Simulation summary

Calculations on MnI2·2H2O (space group C2/m, no. 12) with r²SCAN+U+rVV10 yield an average Bader charge of Mn of 1.40 e, an average Bader charge of O of -1.26 e, an average Bader charge of H of 0.61 e and an average Bader charge of I of -0.65 e.

With r²SCAN+rVV10, we obtain for beta-AuSe (space group C2/m) an average Bader charge of Au of 0.10 e and an average Bader charge of Se of -0.10 e.

Calculations on C5H7NO5S (space group P2_1/c, no. 14) with r²SCAN+rVV10 yield an average Bader charge of C of 0.56 e, an average Bader charge of H of 0.11 e, an average Bader charge of O of -1.19 e, an average Bader charge of N of -0.72 e and an average Bader charge of S of 3.12 e.

Calculations on KHSO5·H2O (space group C2/c, no. 15) with r²SCAN+rVV10 yield an average Bader charge of K of 0.90 e, an average Bader charge of H of 0.64 e, an average Bader charge of S of 3.97 e and an average Bader charge of O of -1.13 e.

Calculations on CaAg2MgF6 (space group P2_1/c, no. 14) with r2SCAN yield an average Bader charge of Ag of 0.77 e, an average Bader charge of Ca of 1.67 e, an average Bader charge of Mg of 1.79 e and an average Bader charge of F of -0.84 e.

With r2SCAN, we obtain for CoScTe (space group F-43m) an average Bader charge of Co of -0.70 e, an average Bader charge of Sc of 1.46 e and an average Bader charge of Te of -0.76 e.

Calculations on La2Pd3PtSi4 (space group P-4m2) with r2SCAN yield an average Bader charge of La of 1.60 e, an average Bader charge of Pd of -1.02 e, an average Bader charge of Pt of -1.34 e and an average Bader charge of Si of 0.30 e.

With r²SCAN+rVV10, we obtain for Ba2ZnBi6 (space group C2/m, no. 12) an average Bader charge of Ba of 1.22 e, an average Bader charge of Zn of -0.04 e and an average Bader charge of Bi of -0.40 e.

Calculations on BaCaAu2P2 (space group P-3m1, no. 164) with r2SCAN yield an average Bader charge of Ba of 1.36 e, an average Bader charge of Ca of 1.48 e, an average Bader charge of Au of -0.61 e and an average Bader charge of P of -0.82 e.

Calculations on Nd4Al2O9 (space group P2_1/c, no. 14) with r2SCAN yield an average Bader charge of Nd of 2.23 e, an average Bader charge of Al of 2.55 e and an average Bader charge of O of -1.56 e.

With r²SCAN+rVV10, we obtain for (NH4)2C2O4·H2O (space group P2_12_12, no. 18) an average Bader charge of C of 1.73 e, an average Bader charge of H of 0.54 e, an average Bader charge of O of -1.27 e and an average Bader charge of N of -1.24 e.

Calculations on NaPdAlF6 (space group P-31c, no. 163) with r2SCAN yield an average Bader charge of Na of 0.92 e, an average Bader charge of Pd of 1.32 e, an average Bader charge of Al of 2.63 e and an average Bader charge of F of -0.81 e.

Calculations on Cs2Cd2Se2S (space group C2/m, no. 12) with r²SCAN+rVV10 yield an average Bader charge of Cs of 0.79 e, an average Bader charge of Cd of 0.79 e, an average Bader charge of Se of -1.00 e and an average Bader charge of S of -1.17 e.

Calculations on Nb2WFe (space group P4/mmm, no. 123) with r2SCAN yield an average Bader charge of Nb of 0.71 e, an average Bader charge of W of -0.75 e and an average Bader charge of Fe of -0.67 e.

With r2SCAN, we obtain for BaInSn6 (space group Amm2, no. 38) an average Bader charge of Ba of 1.21 e, an average Bader charge of In of 0.03 e and an average Bader charge of Sn of -0.21 e.

With r2SCAN, we obtain for RbK6NaO (space group P1, no. 1) an average Bader charge of Rb of -0.25 e, an average Bader charge of K of 0.54 e, an average Bader charge of Na of -1.41 e and an average Bader charge of O of -1.55 e.

With r2SCAN, we obtain for Y3Ga4Al2 (space group C2/m, no. 12) an average Bader charge of Y of 1.62 e, an average Bader charge of Ga of -1.60 e and an average Bader charge of Al of 0.77 e.

Calculations on HoCu4Ag (space group F-43m, no. 216) with r2SCAN yield an average Bader charge of Ho of 1.57 e, an average Bader charge of Cu of -0.29 e and an average Bader charge of Ag of -0.40 e.

Calculations on Nb4Re (space group R-3m, no. 166) with r2SCAN yield an average Bader charge of Nb of 0.41 e and an average Bader charge of Re of -1.62 e.

Calculations on Ca3Y5Se8 (space group R-3m, no. 166) with r2SCAN yield an average Bader charge of Ca of 1.42 e, an average Bader charge of Y of 1.73 e and an average Bader charge of Se of -1.62 e.

Calculations on LuSF (space group R-3m) with r2SCAN yield an average Bader charge of Lu of 2.15 e, an average Bader charge of S of -1.34 e and an average Bader charge of F of -0.81 e.

Calculations on scandium metaphosphate (space group Cc, no. 9) with r2SCAN yield an average Bader charge of Sc of 2.26 e, an average Bader charge of P of 3.91 e and an average Bader charge of O of -1.55 e.

With r²SCAN+rVV10, we obtain for C3H7ClFN (space group P2_1/c, no. 14) an average Bader charge of C of 0.34 e, an average Bader charge of H of 0.22 e, an average Bader charge of N of -1.10 e, an average Bader charge of Cl of -0.76 e and an average Bader charge of F of -0.68 e.

With r2SCAN, we obtain for Sc3IrIn3Sn2 (space group P-62m, no. 189) an average Bader charge of Sc of 1.50 e, an average Bader charge of Ir of -1.87 e, an average Bader charge of In of 0.08 e and an average Bader charge of Sn of -1.44 e.

With r2SCAN, we obtain for Mg2PtGe2 (space group C2/m, no. 12) an average Bader charge of Mg of 1.62 e, an average Bader charge of Pt of -1.86 e and an average Bader charge of Ge of -0.69 e.

Calculations on TiTaN (space group P4/mmm) with r2SCAN yield an average Bader charge of Ti of 1.46 e, an average Bader charge of Ta of 0.41 e and an average Bader charge of N of -1.87 e.

Calculations on InGa3Sn3 (space group R-3, no. 148) with r2SCAN yield an average Bader charge of In of 0.25 e, an average Bader charge of Ga of -0.12 e and an average Bader charge of Sn of 0.04 e.

Calculations on Ca2IrPtN (space group P4/mmm, no. 123) with r2SCAN yield an average Bader charge of Ca of 1.43 e, an average Bader charge of Ir of -0.13 e, an average Bader charge of Pt of -1.39 e and an average Bader charge of N of -1.35 e.

With r2SCAN, we obtain for CoInSn3 (space group C2/m) an average Bader charge of Co of -0.59 e, an average Bader charge of In of 0.26 e and an average Bader charge of Sn of 0.11 e.

Calculations on La2Pd2Zn15 (space group R-3m, no. 166) with r2SCAN yield an average Bader charge of La of 1.44 e, an average Bader charge of Pd of -0.63 e and an average Bader charge of Zn of -0.11 e.

With r2SCAN, we obtain for Sc8IrPd2 (space group C2/m, no. 12) an average Bader charge of Sc of 1.31 e, an average Bader charge of Ir of -3.98 e and an average Bader charge of Pd of -3.26 e.

With r²SCAN+rVV10, we obtain for BaNi2 (space group P21/m) an average Bader charge of Ba of 0.83 e and an average Bader charge of Ni of -0.42 e.